| Compound | Space group | System | Method | Result |
|---|---|---|---|---|
| LaPdTl (0001) surface | P6̄2m | top layer La₃Pd, then Pd₂Tl₃ and, on the other side, top layer Pd₂Tl₃, then La₃Pd | r²SCAN | mean specific surface energy 1.08 J/m^2; isotropic part of the mean tensile surface stress 0.8 N/m |
| Ca₃ScAl₈ (011̄2) surface | R3m | top layer a half-occupied layer of Ca, then 2 Al and, on the other side, top layer a half-occupied layer of Ca, then 6 Al | r²SCAN | mean specific surface energy 1.07 J/m^2; isotropic part of the mean tensile surface stress 1.5 N/m |
| ErCuIn (101̄0) surface | P6̄2m | top layer In, then Cu and, on the other side, top layer ErCuIn, then In | r²SCAN | mean specific surface energy 1.44 J/m^2; isotropic part of the mean tensile surface stress 0.9 N/m |
| ZrFe₄Al₈ (110) surface | I4/mmm | top layer 2 Fe, then 2 Al and, on the other side, top layer 2 Al, then 2 Al and ZrFe₂ | r²SCAN | mean specific surface energy 2.09 J/m^2; isotropic part of the mean tensile surface stress 1.0 N/m |
| Pa3Sb4 | I-43d | (100) surface, ending in half a plane of Sb over Pa and, on the other side, ending in half a plane of Sb over 2 Pa | r2SCAN+rVV10 | mean specific surface energy 1.14 J/m^2; isotropic part of the mean tensile surface stress 0.3 N/m |
| Ba₃LaPt₂O₉ (001) surface | C2/c | top layer O, then BaO and, on the other side, top layer La, then O | r²SCAN | mean specific surface energy 1.29 J/m^2; isotropic part of the mean tensile surface stress 1.1 N/m |
| CuGePS | R3m | (10-11) surface, ending in Cu over P and, on the other side, ending in S over Ge | r²SCAN | mean specific surface energy 0.93 J/m^2; isotropic part of the mean tensile surface stress 0.4 N/m |
| ScGa2 | Cmmm | (001) surface, ending in Sc2Ga over 3 Ga and, on the other side, ending in 3 Ga over Sc2Ga | r²SCAN | mean specific surface energy 1.50 J/m^2; isotropic part of the mean tensile surface stress 0.6 N/m |
| Ca₄MgAu (111) surface | F4̄3m | top layer 3 Ca, then Mg₃Au and, on the other side, top layer 3 Ca, then Ca | r²SCAN | mean specific surface energy 0.63 J/m^2; isotropic part of the mean tensile surface stress 0.2 N/m |
| C40 NbGe₂ (101̄0) surface | - | top layer a half-occupied layer of Ge, then Nb and, on the other side, top layer a half-occupied layer of Ge, then Ge | r²SCAN | mean specific surface energy 1.61 J/m^2; isotropic part of the mean tensile surface stress 1.3 N/m |
| Ti₆ZnBi (110) surface | Pm3̄ | top layer 2 Ti, then 2 Ti and 2 Ti and, on the other side, top layer ZnBi, then 2 Ti | r²SCAN | mean specific surface energy 1.66 J/m^2; isotropic part of the mean tensile surface stress 1.6 N/m |
| BaV₆O₁₁ (0001) surface | P6₃/mmc | top layer BaVO₃, then V and, on the other side, top layer V, then O | r²SCAN | mean specific surface energy 0.87 J/m^2; isotropic part of the mean tensile surface stress 0.1 N/m |
| Mn₅Ge₂ (010) surface | Ibam | top layer Mn, then Mn and Ge and, on the other side, top layer Mn, then Ge | r²SCAN | mean specific surface energy 1.37 J/m^2; isotropic part of the mean tensile surface stress 0.5 N/m |
| Tb₄PtGa₁₂ (100) surface | Im3̄m | top layer PtGa₈, then Ga and, on the other side, top layer Ga, then Tb₄Ga₂ | r²SCAN | mean specific surface energy 1.20 J/m^2; isotropic part of the mean tensile surface stress 1.0 N/m |
| Ca₃Mn₂O₆ (001) surface | I4/mmm | top layer Mn, then 2 O and, on the other side, top layer Ca, then O | r2SCAN+U | mean specific surface energy 1.12 J/m^2; energy of the lowest unoccupied surface state below the CBM 0.42 eV; isotropic part of the mean tensile surface stress 1.7 N/m |
| Mn5SiB2 | I4/mcm | (001) surface, ending in Si over 2 Mn and, on the other side, ending in 2 Mn over MnB2 | r²SCAN | mean specific surface energy 2.15 J/m^2; isotropic part of the mean tensile surface stress 0.4 N/m |
| Gd5In3O | I4/mcm | (001) surface, ending in 2 Gd over InO and, on the other side, ending in GdIn2 over 2 Gd | r²SCAN | mean specific surface energy 1.10 J/m^2; isotropic part of the mean tensile surface stress 0.7 N/m |
| UFeGa₅ (100) surface | P4/mmm | top layer 3 Ga, then UFeGa₂ and, on the other side, top layer UFeGa₂, then 3 Ga | r²SCAN | mean specific surface energy 1.57 J/m^2; isotropic part of the mean tensile surface stress 2.1 N/m |
| LaNi2Si | R-3m | (10-11) surface, ending in Ni over La and, on the other side, ending in Si over Ni | r²SCAN | mean specific surface energy 1.67 J/m^2; isotropic part of the mean tensile surface stress 0.7 N/m |
| Sr₂YTaO₆ (110) surface | I4/m | top layer O, then YTaO₂ and, on the other side, top layer O, then 2 Sr | r²SCAN | mean specific surface energy 1.13 J/m^2; occupied surface-state level above the bulk VBM 0.60 eV; energy of the lowest unoccupied surface state below the CBM 0.39 eV; isotropic part of the mean tensile surface stress 1.0 N/m |
| TbAu2Si2 | I4/mmm | (101) surface, ending in Au over Si and, on the other side, ending in Tb over Au | r²SCAN | mean specific surface energy 1.18 J/m^2; isotropic part of the mean tensile surface stress 1.3 N/m |
| cubic SrHfO₃ (210) surface | Pm3̄m | top layer HfO₂, then SrO and, on the other side, top layer SrO, then HfO₂ | r²SCAN | mean specific surface energy 1.47 J/m^2; occupied surface-state level above the bulk VBM 0.35 eV; energy of the lowest unoccupied surface state below the CBM 1.14 eV; isotropic part of the mean tensile surface stress 2.0 N/m |
| Ta₅Nb₄Fe (001) surface | P4/mmm | top layer Nb, then Ta, Nb, Ta, Nb, Ta and Fe and, on the other side, top layer Ta, then Nb, Ta and Fe | r²SCAN | mean specific surface energy 2.57 J/m^2; isotropic part of the mean tensile surface stress 0.8 N/m |
| La₂YB₁₀O₁₉ (110) surface | C2 | top layer O, then O and La and, on the other side, top layer O, then LaYBO₂ | r²SCAN | mean specific surface energy 0.80 J/m^2; isotropic part of the mean tensile surface stress 0.2 N/m |
| Cu₄ZnFeGe₂S₈ (102) surface | Amm2 | top layer ZnGeS₂, then Cu₂S₂ and, on the other side, top layer Cu₂S₂, then FeGeS₂ | r²SCAN | mean specific surface energy 0.59 J/m^2; energy of the lowest unoccupied surface state below the CBM 0.40 eV; isotropic part of the mean tensile surface stress 0.0 N/m |
| Ta₃Te₄ (001) surface | C2/m | top layer Ta, then Te and, on the other side, top layer Te, then Ta | r²SCAN | mean specific surface energy 0.87 J/m^2; isotropic part of the mean tensile surface stress -0.5 N/m |
| BaAg₂GeSeS₃ (111̄) surface | P1 | top layer Ag, then 2 S and, on the other side, top layer Ag, then SeS | r2SCAN+rVV10 | mean specific surface energy 0.49 J/m^2; isotropic part of the mean tensile surface stress 0.9 N/m |
| Ga₄SnSb₂Se (001) surface | I4̄2m | top layer a half-occupied layer of Ga, then SnSe and, on the other side, top layer a half-occupied layer of Ga, then 2 Sb | r2SCAN+rVV10 | mean specific surface energy 0.82 J/m^2; energy of the lowest unoccupied surface state below the CBM 0.15 eV; isotropic part of the mean tensile surface stress 0.4 N/m |
| VGa (001) surface | P4/mmm | top layer Ga, then V and, on the other side, top layer V, then Ga | r²SCAN | mean specific surface energy 2.28 J/m^2; isotropic part of the mean tensile surface stress 1.7 N/m |
| ordered ZnTe₀.₂Se₀.₈ (001) surface | I4̄m2 | top layer a half-occupied layer of Zn, then Se, Zn, Se, Zn, Se, Zn and Se and, on the other side, top layer a half-occupied layer of Zn, then Te | r²SCAN | mean specific surface energy 0.54 J/m^2; isotropic part of the mean tensile surface stress -0.3 N/m |
| Sr2Mg17 | P63/mmc | (10-10) surface, ending in half a plane of Mg over 2 Mg and, on the other side, ending in half a plane of Mg over SrMg6 | r²SCAN | mean specific surface energy 0.78 J/m^2; isotropic part of the mean tensile surface stress 0.3 N/m |
| Y₅AgTe₄ (101) surface | I4/m | top layer Y, then Te and Y and, on the other side, top layer Te, then Y | r2SCAN+rVV10 | mean specific surface energy 1.03 J/m^2; isotropic part of the mean tensile surface stress 0.3 N/m |